Calculated properties

compound; theory; distance to the nearest Ag atom (at its lowest site) [Å]; height above the clean surface's outermost atom (at its lowest site) [Å]; Bader charge (at its lowest site) [e]; magnitude of its Hirshfeld spin moment (at its lowest site) [μB]; energy in the hcp hollow less that in the fcc hollow [eV]
one adsorbed Cl atom on an Ag(111) substrate; r²SCAN+rVV10; 2.64; 2.01; -0.57; 0.00; 0.006